Calculated properties

| Compound | Space group | System | Theory | Remark | Substitution energy E_sub [eV] |
|---|---|---|---|---|---|
| ordered WS1.25Te0.75 | P3m1, No. 156 | molybdenum replacing tungsten (site 4 of 4), 1/12 substitution | PBE+D3(BJ) | - | -0.20 |
| rock-salt titanium carbide | Fm-3m, No. 225 | molybdenum replacing titanium, 1/16 substitution | LDA | doubtful: it includes the strain energy of another functional's geometry | 1.16 |
| In2SeS | R3m | Sb substituting for S (site 1 of 2), 1 in 8 | r2SCAN+D3(BJ) | - | 2.40 |
| stishovite (SiO2) | P42/mnm | Hf substituting for Si, 1 in 8 | LDA | doubtful: it includes the strain energy of another functional's geometry | -0.02 |
| VLuS4 | I41/amd, No. 141 | molybdenum replacing vanadium, 1/6 substitution | SevenNet-l3i5 (machine-learned potential) | - | 0.74 |
| ordered Ga0.2Al0.8P0.8As0.2 | Cm, No. 8 | silicon replacing phosphorus (site 2 of 4), 1/12 substitution | GGA-PBE | - | 2.56 |
| Nb2TaHf3N6 | P3m1, No. 156 | zirconium replacing hafnium (site 1 of 3), 1/12 substitution | r²SCAN | - | 0.01 |
| Na4SeSO8 | F222 | N substituting for O (4-fold site), 1 in 16 | GGA-PBEsol | - | 4.87 |
| Al2PAs | R3m | Mg substituting for Al (next to 1 As and 3 P), 1 in 14 | MACE-MPA-0 (machine-learned potential) | - | 0.47 |
| ordered Mg0.25Zn0.75O | I-42m, No. 121 | aluminum replacing zinc (site 2 of 2), 1/12 substitution | GGA-PBE | - | -2.68 |
| ordered LiGa0.5Al0.5O2 | C2/m, No. 12 | zinc replacing gallium, 1/4 substitution | GGA-PBEsol | - | 2.98 |
| Mo2W | P-3m1, No. 164 | zirconium replacing tungsten, 1/9 substitution | r²SCAN | - | -0.11 |
| BiNa3O4 | P2/c, No. 13 | lithium replacing sodium (site 3 of 3), 1/12 substitution | r²SCAN | - | -0.24 |
| ordered Ge0.25Si0.75 | Fmm2, No. 42 | phosphorus replacing germanium, 1/8 substitution | GGA-PBEsol | - | 0.05 |
| NiPd | R-3m, No. 166 | zinc replacing nickel, 1/16 substitution | GGA-PBEsol | - | -1.07 |
| MoNbS4 | Cm, No. 8 | bismuth replacing sulfur (site 1 of 4), 1/24 substitution | r2SCAN+rVV10 | - | 2.05 |
| R8 Si | R-3 | Al substituting for Si (site 2 of 2), 1 in 32 | GGA-PBEsol | - | 0.62 |
| PtTiSe2Te2 | - | chlorine replacing tellurium (next to 3 Ti) in a sheet, 1/8 substitution | MACE-MPA-0 (machine-learned potential) | - | -1.29 |
| 2H-tin disulfide | - | bromine replacing sulfur, doped at 1 in 18, biaxially strained by +1.6% in the (0001) plane | r2SCAN+D3(BJ) | - | 0.14 |
| HfTi3O8 | Immm | Bi substituting for Ti (site 2 of 2), 1 in 9 | r²SCAN | doubtful: it includes the strain energy of another functional's geometry | 7.68 |
| ordered Sc0.5Ga0.5N | R-3m, No. 166 | sulfur replacing nitrogen, 1/14 substitution | SevenNet-l3i5 (machine-learned potential) | - | 0.83 |
| C15 Ni2Ca | - | hafnium replacing calcium, 1/8 substitution | GGA-PBE | doubtful: it includes the strain energy of another functional's geometry | -0.80 |
| tin monophosphide | P-3m1, No. 164 | lead replacing tin, 1/18 substitution | GGA-PBE | - | 0.15 |
| 2H-WS2 | P63/mmc | Cl substituting for S, under +2.4% of biaxial strain in the (0001) plane, 1 in 16 | r2SCAN+rVV10 | doubtful: it includes the strain energy of another functional's geometry | 1.56 |